DFT results

compound & system & method & nearest surface Al distance from adsorbate Rh [Å] & d$_{min}$(Rh_ads-Rh_surf) [Å] & nearest surface Rh distance from adsorbate C [Å] & longest Rh-C bond length in the adsorbate [Å] & length of the C–C bond in the adsorbed state [Å] & r(C–O) within the adsorbate [Å] \\
\hline
Rh(CH$_2$CHCH$_2$)(CO)$_2$_ad on the RhAl(110) facet terminated by both Al and Rh and already bearing H adatoms at an areal density of 7.9 nm⁻² & 1.01 nm² cell & rev-vdW-DF2 & 2.46 & 2.81 & 1.99 & 2.20 & 1.41 & 1.18 \\